{"formula": "Ba2SrSb2 (11-1) surface", "sg": "P21/c", "xc": "r2SCAN+rVV10", "surface energy [J m-2]": 0.60}
{"formula": "zinc-blende BePo", "sg": "F-43m", "xc": "r2SCAN", "hydrostatic piezoelectric strain constant [pC/N]": 0.0, "largest shear component of the piezoelectric tensor dij [pC/N]": 7.3, "highest piezoelectric coupling k² for thickness-shear vibration [%]": 2.6, "figure of merit for sensing in a substrate-clamped film [GV/m]": 3.6}